Computed values

crystal & system & functional & remark & net charge on Al from ground-state IAO population analysis [e] \\
\hline
amorphous Al2O3 on amorphous In3GaZn2O8 & Al atom (bonded to 3 O at 1.81 to 1.84 Å and 1 Al at 2.77 Å; 1.5 Å from the defect's centre; 2.0 Å into the amorphous Al2O3 from the interface) at an O vacancy (charge 0; 2.1 Å into the amorphous Al2O3 from the interface) in a stack & HSE06 & one small model of the interface & 0.90 \\
a-Al$_2$O$_3$-coated a-InGaZnO$_4$ & Al atom (bonded to 4 O at 1.76 to 1.86 Å and 1 F at 1.91 Å; bonded to the added F; 0.2 Å into the amorphous InGaZnO4 from the interface) at an O vacancy with added F (charge +1; 0.7 Å into the amorphous Al2O3 from the interface) in a stack & HSE06 & one small model of the interface; includes a wider rearrangement of the stack & 1.30 \\